| crystal | symmetry | method | product of resistivity and electron mean free path along the least favourable axis [×10⁻¹⁶ Ω m²] |
|---|---|---|---|
| ordered Zr₀.₅Ti₀.₅Rh₂Zn | No. 123 | r²SCAN | 43.3 |